## fluorinated monoclinic HfO2(-111), with 18.3 F per nm²
PBEsol ΔSCF on r²SCAN+rVV10 geometries results
remark: its lab check passed, but had no case like this; the surface is metastable, as it has a lower form
O 1s core-level binding energy of an interior atom about 5 Å below the surface (relative to vacuum, calibrated against one experimental peak): 537.83 eV

## amorphous SiO2 surface with OH at an areal density of 4.1 nm⁻², surface O atom (bonded to Si, and to Si of the adsorbate; 0.4 Å below the adsorbate-free surface's top heavy atom) beside the adsorbed product of the step O-SiCl3* + H2O → O-SiCl2(OH)* + HCl (earlier: SiCl4 binds at O-H and loses Cl as HCl), coverage = 0.69/nm2
HSE06 ΔSCF on r²SCAN+rVV10 geometries results
remark: its lab check passed, but had no case like this; one small patch, and a learned potential made the glass; the surface is metastable, as it has a lower form; the product may have lower forms
O 1s binding energy (referenced to the vacuum level of the adsorbate-free surface, calibrated to one measured line): 538.29 eV
O 1s CLS relative to the substrate component: 0.12 eV

## bare, unpassivated (0001) surface of the α polymorph of Al2O3, surface O atom (bonded to 5 Al; 2.2 Å below the adsorbate-free surface's top heavy atom) beside the adsorbed product of the step Hf(NEtMe)4 → Hf(NEtMe)3* + NEtMe*, coverage = 0.73/nm2
r²SCAN ΔSCF on r²SCAN+rVV10 geometries results
remark: its lab check passed, but had no case like this; the product may have lower forms
O 1s binding energy (referenced to the vacuum level of the adsorbate-free surface, calibrated to one measured line): 535.50 eV
O 1s CLS relative to the substrate component: 0.16 eV
O 1s BE shift from the substrate line (initial-state part only): 0.25 eV
relaxation contribution to the O 1s chemical shift with respect to the substrate peak: -0.09 eV